Au (Fm-3m), Mo on Au's site at the coherent twin boundary on (111); r²SCAN; magnetic moment of Mo (on the site nearest the fault plane): 2.51 μB; magnetic moment of Mo (far from the fault): 2.42 μB
Ru (No. 194), Mo impurity on the (0001) surface, substitutional Mo on a top-layer Ru site at the bottom of the B-type step (close-packed, triangular microfacet), one every 8.1 Å along the step, unreconstructed stepped (01-19) surface with alternating A/B steps and terraces averaging 10.5 Å wide; RPBE on rescaled PBEsol geometries; magnetic moment of Mo: 0.0 μB
Ti2N (No. 136), Mo substituting for Ti; r²SCAN; magnetic moment of Mo: 0.0 μB; relaxation volume: -0.5 Å³; shortest Mo-N distance: 2.07 Å
Ti5Si3 (No. 193), Mo substituting for Si; r²SCAN; magnetic moment of Mo: 0.0 μB; relaxation volume: 4.8 Å³; shortest Mo-Ti distance: 2.57 Å; shortest Mo-Si distance: 2.78 Å
Cu (No. 225), Mo impurity on the (100) surface, substitutional Mo on a mid-terrace top-layer Cu site of unreconstructed vicinal (9 -1 1), 11.4 Å wide terraces, one Mo every 7.6 Å along the [011] step direction; PBEsol; magnetic moment of Mo: 1.9 μB
Zr (No. 194), substitutional Mo; r²SCAN; magnetic moment of Mo: 0.0 μB; relaxation volume: -9.7 Å³; shortest Mo-Zr distance: 2.91 Å